With rev-vdW-DF2, we obtain for cyclo[CCHCH(O)CHCH]* on Ru(10-11) a shortest bond from adsorbate O to surface Ru of 1.94 Å, a shortest bond from adsorbate C to surface Ru of 2.03 Å, a O-C bond length within the adsorbate of 1.41 Å and a longest C-C bond length within the adsorbate of 1.54 Å. With r2SCAN+rVV10, we obtain for tricarbonyl(2,3-dimethylbutadiene)ruthenium adsorbed on bare RuO2(110) (molecularly adsorbed at 0.85 per nm²) (remark: the slab's magnetism is unchecked; the slab's magnetism is probably much exaggerated) a shortest bond from adsorbate O to surface Ru of 2.11 Å, a shortest bond from adsorbate C to surface O of 1.29 Å, a largest change in Ru-C bond length on adsorption of 0.232 Å, a largest change in C-O bond length on adsorption of 0.125 Å and a largest change in C-C bond length on adsorption of -0.060 Å. Calculations on H2O2 adsorbed at the bare (110) facet of RuAl (molecularly adsorbed at 1.00 per nm²) with r2SCAN+rVV10 (remark: at best metastable, as a reacted form is lower in r2SCAN+rVV10) yield a shortest bond from adsorbate O to surface Ru of 2.22 Å, a largest change in O-O bond length on adsorption of 0.024 Å and a largest change in O-H bond length on adsorption of 0.018 Å.